DFT results

the aqueous cleavage of the Si-N bond of Si(NH2)(OH)2-N(SiH3)2 (a cluster model of silicon nitride) by HF (3 further explicit waters, etchant at 1 mol/L, associative path) was studied in r²SCAN-D4/SMD//B3LYP-D4 (remark: this method missed its lab check; in ωB97M-V/SMD it lies below a neighboring minimum, so is no barrier from that side), where its Gibbs energy of the second transition state relative to the separated reactants (H transfer, 25 °C) equals 19.5 kJ/mol and its Gibbs energy of the third transition state relative to the separated reactants (2 H transfers, 25 °C) equals 24.5 kJ/mol. the oxidation of the Si–Ge linkage in the SiGe model compound Si(OH)3–GeH3 with AcOOH in H2O (3 additional explicit water molecules, 1 M etchant, stepwise oxidation) was studied in LC-ωPBE-D3(BJ)/SMD//B3LYP-D4 (remark: this method missed its lab check; in ωB97M-V/SMD it lies below a neighboring minimum, so is no barrier from that side), where its Gibbs energy of the second transition state relative to the separated reactants (H transfer, 25 °C) equals 60.5 kJ/mol. Within DLPNO-CCSD(T)/CBS//B3LYP-D4 plus ωB97M-V/SMD solvation, the aqueous cleavage of the Si-As bond of SiH2(OH)-AsH2 (a cluster model of arsenic-doped silicon) by OH⁻ (plus 3 explicit H2O, etchant conc. 1 M, proceeding associatively) (remark: this method missed its lab check; in ωB97M-V/SMD it lies below a neighboring minimum, so is no barrier from that side) is found to have a Gibbs energy of the second transition state relative to the separated reactants (Si-As breaks, 25 °C) of -4.4 kJ/mol. Within DLPNO-CCSD(T)/CBS//B3LYP-D4 plus ωB97M-V/SMD solvation, B–O bond scission via acidic hydrolysis with H3O⁺(aq) in the B(OH)2–OSi(OH)3 cluster model of borosilicate glass (plus 3 explicit H2O, etchant conc. 1 M, proceeding associatively) (remark: this method missed its lab check; in ωB97M-V/SMD it lies below a neighboring minimum, so is no barrier from that side; probably too high, as the hydronium must stay beside the bond) is found to have a Gibbs energy of the second transition state relative to the separated reactants (H transfer, 25 °C) of 67.4 kJ/mol. Within PBE0-D3(BJ)/SMD//B3LYP-D4, the aqueous cleavage of the Si-N bond of SiCl(OH)2-NHSiH3 (a cluster model of nitride with leftover Cl) by water (extra explicit H2O: 3, medium: pure water, mechanism: associative) (remark: this method missed its lab check; in ωB97M-V/SMD it lies below a neighboring minimum, so is no barrier from that side) is found to have a Gibbs energy of the second transition state relative to the separated reactants (H transfer, 25 °C) of 45.6 kJ/mol and a Gibbs energy of the third transition state relative to the separated reactants (H transfer, 25 °C) of 49.2 kJ/mol. the aqueous cleavage of the Nb-O bond of NbO(OH)2-ONbO(OH)2 (a cluster model of Nb2O5) by H3PO4 (3 further explicit waters, etchant at 1 mol/L, a path on which the metal first binds the new group) was studied in LC-ωPBE-D3(BJ)/SMD//B3LYP-D4 (remark: this method missed its lab check; in ωB97M-V/SMD it lies below a neighboring minimum, so is no barrier from that side; includes the metal's uptake of water; the metal may hold too few waters; forms with a further bridge, which can be much lower, were left out), where its Gibbs energy of the second transition state relative to the separated reactants (H transfer, 25 °C) equals -11.5 kJ/mol and its Gibbs energy of the fourth transition state relative to the separated reactants (Nb-O breaks, 25 °C) equals -7.6 kJ/mol. acid hydrolysis of the Si–N bond in the SiCN cluster model Si(CH3)3-NHSiH3 by aqueous H3O⁺ (plus 3 explicit H2O, etchant conc. 1 M, proceeding associatively) was studied in r²SCAN-D4/SMD//B3LYP-D4 (remark: this method missed its lab check; in ωB97M-V/SMD it lies below a neighboring minimum, so is no barrier from that side), where its Gibbs energy of the second transition state relative to the separated reactants (Si-N breaks, 25 °C) equals 31.1 kJ/mol. the aqueous cleavage of the Si-H bond of Si(SiH3)3-H (a cluster model of silicon) by NH3 (3 further explicit waters, etchant at 1 mol/L, direct path with no adduct) was studied in DLPNO-CCSD(T)/CBS//B3LYP-D4 plus ωB97M-V/SMD solvation (remark: this method missed its lab check; in ωB97M-V/SMD it lies below a neighboring minimum, so is no barrier from that side), where its Gibbs energy of the second transition state relative to the separated reactants (H transfer, 25 °C) equals 166.1 kJ/mol. Within ωB97M-V/C-PCM//B3LYP-D4, HF attack on a Si(OH)F2-OSiH3 cluster representing SiO2 with Si–O bond rupture in aqueous medium (plus 3 explicit H2O, etchant conc. 1 M, proceeding associatively) (remark: this method missed its lab check; in ωB97M-V/SMD it lies below a neighboring minimum, so is no barrier from that side) is found to have a Gibbs energy of the second transition state relative to the separated reactants (H transfer, 25 °C) of 33.8 kJ/mol. ethylenediamine-assisted hydrolysis of the Si–N bond in the silicon nitride cluster model Si(NHSiH3)2F-NHSiH3 in aqueous solution (plus 3 explicit H2O, etchant conc. 1 M, proceeding associatively) was studied in r²SCAN-D4/SMD//B3LYP-D4 (remark: this method missed its lab check; in ωB97M-V/SMD it lies below a neighboring minimum, so is no barrier from that side), where its Gibbs energy of the second transition state relative to the separated reactants (H transfer, 25 °C) equals 14.9 kJ/mol. Within DLPNO-CCSD(T)/CBS//B3LYP-D4 plus ωB97M-V/SMD solvation, the SiH2(OH)–OSiH3 + HF reaction in water (Si–O cleavage, cluster model of hydrogen silsesquioxane) (plus 3 explicit H2O, etchant conc. 1 M, proceeding associatively) (remark: this method missed its lab check; in ωB97M-V/SMD it lies below a neighboring minimum, so is no barrier from that side) is found to have a Gibbs energy of the second transition state relative to the separated reactants (H transfer, 25 °C) of 40.6 kJ/mol and a Gibbs energy of the third transition state relative to the separated reactants (Si-O breaks, 25 °C) of 32.4 kJ/mol. the In(OH)2(H2O)-NH2 + H2O2 reaction in water (In–N bond oxidation, cluster model of InN) (3 additional explicit water molecules, 1 M etchant, stepwise oxidation) was studied in ωB97M-V/SMD//B3LYP-D4 (remark: this method missed its lab check; probably too high, as this functional overestimates saddles with a long O-O bond; includes the metal's uptake of water; the metal may hold too few waters), where its Gibbs energy of the second transition state relative to the separated reactants (In-O forms, N-O forms, In-N breaks and O-O breaks, 25 °C) equals 134.4 kJ/mol. Within ωB97M-V/SMD//B3LYP-D4, the aqueous oxidation of the Si-C bond of Si(OH)3-CH2SiH3 (a cluster model of SiC or SiCO) by H2SO5 (3 additional explicit water molecules, 1 M preassociated etchant, stepwise oxidation) (remark: this method missed its lab check; probably too high, as this functional overestimates saddles with a long O-O bond) is found to have a Gibbs energy of the second transition state relative to the separated reactants (C-O forms, Si-C breaks, O-O breaks and H transfer, 25 °C) of 148.5 kJ/mol. NH3-assisted hydrolysis of the Si–N bond in the silicon nitride cluster model Si(NH2)2F-NHSiH3 in aqueous solution (plus 3 explicit H2O, etchant conc. 1 M, proceeding associatively) was studied in LC-ωPBE-D3(BJ)/SMD//B3LYP-D4 (remark: this method missed its lab check; in ωB97M-V/SMD it lies below a neighboring minimum, so is no barrier from that side), where its Gibbs energy of the second transition state relative to the separated reactants (H transfer, 25 °C) equals 13.8 kJ/mol and its Gibbs energy of the third transition state relative to the separated reactants (H transfer, 25 °C) equals -10.4 kJ/mol. the aqueous cleavage of the Ge-O bond of GeF3-OGe(OH)3 (a cluster model of GeO2) by H2O2 (keeping its O-O bond) (3 further explicit waters, etchant at 1 mol/L, associative path) was studied in ωB97M-V/C-PCM//B3LYP-D4 (remark: this method missed its lab check; in ωB97M-V/SMD it lies below a neighboring minimum, so is no barrier from that side), where its Gibbs energy of the second transition state relative to the separated reactants (H transfer, 25 °C) equals -1.2 kJ/mol, its Gibbs energy of the fourth transition state relative to the separated reactants (H transfer, 25 °C) equals -7.5 kJ/mol and its Gibbs energy of the fifth transition state relative to the separated reactants (H transfer, 25 °C) equals -9.9 kJ/mol. the aqueous cleavage of the Si-O bond of Si(OH)3-OAs(OH)2 (a cluster model of arsenic-doped oxide) by water (extra explicit H2O: 3, medium: pure water, mechanism: associative) was studied in LC-ωPBE-D3(BJ)/SMD//B3LYP-D4 (remark: this method missed its lab check; in ωB97M-V/SMD it lies below a neighboring minimum, so is no barrier from that side), where its Gibbs energy of the second transition state relative to the separated reactants (H transfer, 25 °C) equals 72.0 kJ/mol. the aqueous cleavage of the Si-N bond of Si(CH3)(NH2)2-NHSiH3 (a cluster model of SiCN) by HF with H3O⁺ (3 further explicit waters, etchant at 1 mol/L, its parts already together, associative path) was studied in ωB97M-V/C-PCM//B3LYP-D4 (remark: this method missed its lab check; in ωB97M-V/SMD it lies below a neighboring minimum, so is no barrier from that side), where its Gibbs energy of the second transition state relative to the separated reactants (2 H transfers, 25 °C) equals -56.4 kJ/mol and its Gibbs energy of the third transition state relative to the separated reactants (H transfer, 25 °C) equals -56.4 kJ/mol. the HF-aided aqueous reaction of water with the SiGe model cluster Si(GeH3)(OH)2-GeH3 that breaks the Si–Ge bond (explicit solvation by 3 extra waters, 1 molar etchant, direct channel, not via an adduct) was studied in ωB97M-V/SMD//B3LYP-D4 (remark: this method missed its lab check; in ωB97M-V/SMD it lies below a neighboring minimum, so is no barrier from that side), where its Gibbs energy of the second transition state relative to the separated reactants (2 H transfers, 25 °C) equals 70.5 kJ/mol. H3PO4 attack on a Si(OH)3-OSiH3 cluster representing SiO2 with Si–O bond rupture in aqueous medium (plus 3 explicit H2O, etchant conc. 1 M, proceeding associatively) was studied in DLPNO-CCSD(T)/CBS//B3LYP-D4 plus ωB97M-V/SMD solvation (remark: this method missed its lab check; in ωB97M-V/SMD it lies below a neighboring minimum, so is no barrier from that side), where its Gibbs energy of the second transition state relative to the separated reactants (H transfer, 25 °C) equals 77.3 kJ/mol and its Gibbs energy of the third transition state relative to the separated reactants (Si-O breaks, 25 °C) equals 74.8 kJ/mol. Within r²SCAN-D4/SMD//B3LYP-D4, the aqueous cleavage of the Si-Si bond of SiF-Si at a corner of a ten-atom cage cut from silicon and capped with H, as on a (111) face (a cluster model of silicon) by HF (plus 3 explicit H2O, etchant conc. 1 M, proceeding associatively) (remark: this method missed its lab check; no saddle was found, so a constrained structure stands in for it) is found to have a Gibbs energy of the second transition state relative to the separated reactants (Si-Si breaks, 25 °C) of 95.7 kJ/mol. Within r²SCAN-D4/SMD//B3LYP-D4, the aqueous cleavage of the Si-F bond of Si(OH)3-F by water (helped by H3PO4) (3 further explicit waters, etchant at 1 mol/L, associative path) (remark: this method missed its lab check; in ωB97M-V/SMD it lies below a neighboring minimum, so is no barrier from that side) is found to have a Gibbs energy of the second transition state relative to the separated reactants (H transfer, 25 °C) of 40.8 kJ/mol. Within r²SCAN-D4/SMD//B3LYP-D4, Si–Cl bond cleavage in SiCl2(OH)-Cl via acid hydrolysis with H3O⁺ in water (plus 3 explicit H2O, etchant conc. 1 M, proceeding associatively) (remark: this method missed its lab check; in ωB97M-V/SMD it lies below a neighboring minimum, so is no barrier from that side; probably too high, as the hydronium must stay beside the bond) is found to have a Gibbs energy of the second transition state relative to the separated reactants (H transfer, 25 °C) of 58.0 kJ/mol. the Si-Ge bond-breaking step in wet etching of SiGe (modeled by the SiH3-GeH3 cluster) by liquid water (direct mechanism in pure water, no adduct, 3 extra explicit H2O) was studied in LC-ωPBE-D3(BJ)/SMD//B3LYP-D4 (remark: this method missed its lab check; in ωB97M-V/SMD it lies below a neighboring minimum, so is no barrier from that side), where its Gibbs energy of the second transition state relative to the separated reactants (2 H transfers, 25 °C) equals 99.8 kJ/mol. the aqueous cleavage of the Si-N bond of Si(NHSiH3)3-NH2 (a cluster model of silicon nitride) by water (helped by F⁻) (3 further explicit waters, etchant at 1 mol/L, associative path) was studied in LC-ωPBE-D3(BJ)/SMD//B3LYP-D4 (remark: this method missed its lab check; in ωB97M-V/SMD it lies below a neighboring minimum, so is no barrier from that side), where its Gibbs energy of the second transition state relative to the separated reactants (Si-N breaks, 25 °C) equals 16.9 kJ/mol.